* reaction TiCl* + H* → Ti* + HCl* on Al-terminated Al$_{3}$Ti(110): harmonic transition-state theory on RPBE//rev-vdW-DF2 log10 of the backward rate constant in site⁻¹ s⁻¹ at 300 °C and unit coverages 12.3
* Cl-transfer step from adsorbed SiH$_{2}$Cl to the Mo(111) surface, SiH$_{2}$Cl* → SiH$_{2}$* + Cl*: harmonic transition-state theory on r2SCAN+rVV10//rev-vdW-DF2 (remark: the same calculation in rev-vdW-DF2 missed its lab check on barriers; no saddle was found on the path) log10 of the backward rate constant in site⁻¹ s⁻¹ at 300 °C and unit coverages 5.2
* reaction Mo(N(CH3)2)2(NH3)* → Mo(N(CH3)2)2* + NH3* on Mo/N-terminated β-Mo2N(001): harmonic transition-state theory on rev-vdW-DF2 (remark: this method missed its lab check on barriers; the program warned about an electronic state) log10 of the backward rate constant in site⁻¹ s⁻¹ at 300 °C and unit coverages 4.4
* CHCCH* → CHC* + CH* on Si-terminated PtSi(011) (lattice parameters b < a < c): harmonic transition-state theory on rev-vdW-DF2 (remark: this method missed its lab check on barriers; the surface itself rearranges) log10 of the backward rate constant in site⁻¹ s⁻¹ at 300 °C and unit coverages 1.8
* the reaction Ni(tmeda)(C2H5)Cl* → Ni(tmeda)(C2H4)Cl* + H* on Al/Ni-terminated NiAl(110), tmeda: tetramethylethylenediamine: harmonic transition-state theory on RPBE//rev-vdW-DF2 (remark: a bond is so stretched that an adsorbate may be little more than its pieces) log10 of the backward rate constant in site⁻¹ s⁻¹ at 300 °C and unit coverages -1.0
* the reaction Mo(N(CH3)2)4* → Mo(N(CH3)2)3* + N(CH3)2* on Si-terminated tetragonal MoSi2(112) precovered with 15.7 Si per nm², 1.65 nm² cell: harmonic transition-state theory on optB88-vdW//rev-vdW-DF2 (remark: the same calculation in rev-vdW-DF2 missed its lab check on clean surfaces' barriers; the surface itself rearranges; an adsorbed state may be short-lived; the layer rearranges into a lower form than its reference; the barrier may be too high, as the path starts above the reactants' lowest state; the search may have missed a lower arrangement of the layer; the layer is metastable) log10 of the backward rate constant in site⁻¹ s⁻¹ at 300 °C and unit coverages -11.2
* the reaction Ti(N(CH3)2)2Cl2* + AlI3* → Ti(N(CH3)2)2Cl* + AlClI3* on Al-terminated γ-TiAl(110): harmonic transition-state theory on r2SCAN+rVV10//rev-vdW-DF2 (remark: the same calculation in rev-vdW-DF2 missed its lab check on barriers; a bond is so stretched that an adsorbate may be little more than its pieces; only an estimate, as no saddle converged; the slab's lower magnetic state isn't used; a reactant or product has no intact minimum) log10 of the backward rate constant in site⁻¹ s⁻¹ at 300 °C and unit coverages 1.4
* surface reaction HBr(ads) → Br(ads) + H(ads) on Al/Sc-terminated Al$_{3}$Sc(111): harmonic transition-state theory on optB88-vdW//rev-vdW-DF2 (remark: the same calculation in rev-vdW-DF2 missed its lab check on barriers; the saddle is mainly another motion than the bond's breaking) log10 of the backward rate constant in site⁻¹ s⁻¹ at 300 °C and unit coverages -2.9, reactive sticking coefficient at 300 °C (log10) 0.0